Computed values

(001) Mg3 S1 Se2 surface (Immm), film thickness 11.4 Å by HISS => IP 5.89 eV
S1 Sb2 Se2 (R3m), atomically thin sheet, 3-layer stack by DFT-LDA (remark: doubtful) => IP 5.98 eV